DFT results

Cd4BeSeTe4 in Imm2
functional: PET-OMat-S (machine-learned potential)
formation energy: -0.43 eV/atom

LiB in P63/mmc
functional: r2SCAN+SOC
formation energy: -0.22 eV/atom

AlGaNiAg in P4mm
functional: LDA
formation energy: -0.29 eV/atom

SnIrTe4 in C2/m
functional: HSE
formation energy: -0.29 eV/atom

Ag3Cu3NbTa in P4mm
functional: HSE
formation energy: 0.34 eV/atom

B7P2Bi3Sb2 in R3m
functional: HSE
formation energy: 0.46 eV/atom

Al4GaP2As3 in R3m
functional: r²SCAN
formation energy: -0.63 eV/atom

Ag2HgSbTe4 in I-42m
functional: PET-OMAD-S (machine-learned potential)
formation energy: 0.02 eV/atom

V3Ta2N5 in P-6m2
functional: r2SCAN+D3(BJ)-ATM
formation energy: -1.33 eV/atom

PbSi3CGe3 in Pmm2
functional: LAK
formation energy: 0.32 eV/atom

In3CdRh2 in Fmmm
functional: GGA-PBEsol
formation energy: -0.31 eV/atom

TiNaKRbOF5 in Imm2
functional: r²SCAN
formation energy: -3.31 eV/atom

Au2Ta in P63/mmc
functional: GGA-PBEsol
formation energy: 0.08 eV/atom

Al7P2As4Sb in R3m
functional: PET-OMAD-S (machine-learned potential)
formation energy: -0.40 eV/atom

Bi2SnHg in I-42d
functional: PET-OMAD-S (machine-learned potential)
formation energy: 0.14 eV/atom

AlGaNP in Pmc21
functional: LDA
remark: doubtful: it includes the strain energy of another functional's geometry
formation energy: -0.69 eV/atom

In4PAsSb2 in R3m
functional: r2SCAN+rVV10+SOC
formation energy: -0.24 eV/atom

Hg2SeTe in I-42d
functional: HSE
formation energy: -0.29 eV/atom

Rh6AsP3 in Fmm2
functional: vdW-DF-cx
remark: doubtful: it includes the strain energy of another functional's geometry
formation energy: -0.58 eV/atom

La3Y2LuSe3S3 in Cm
functional: r²SCAN
formation energy: -2.24 eV/atom

Zn2Hg2SSe3 in P3m1
functional: r²SCAN
formation energy: -0.53 eV/atom

Al2InTe3 in C2/m
functional: PET-OMAD-S+D3(BJ) (machine-learned potential)
formation energy: -0.23 eV/atom

Zr3HfCu2 in P4/mmm
functional: PET-OMat-S (machine-learned potential)
formation energy: -0.10 eV/atom

Zr8ZnCdGa2 in P422
functional: HSE
formation energy: -0.26 eV/atom